First-principles data

CH$_{2}$CC on Ni-terminated δ-Ni$_{2}$Si(100), axes b < a < c / optB88-vdW//rev-vdW-DF2 (remark: the same calculation in rev-vdW-DF2 missed its lab check) / ΔE$_{f}$ [CH$_{4}$(g)/H$_{2}$(g) reference]: 4.33 eV
a-In-Ga-Zn-O (In:Ga:Zn = 1:2:1) containing an H_i defect, charge -1, with H bonded to Zn at 1.68 Å, In at 1.98 Å, and 2.44 Å from the nearest O / r²SCAN (remark: a learned potential made the glass; this method's wavenumbers just missed their lab check) / highest harmonic vibrational frequency of H: 1399 cm^-1 / net Bader charge of H: -0.46 e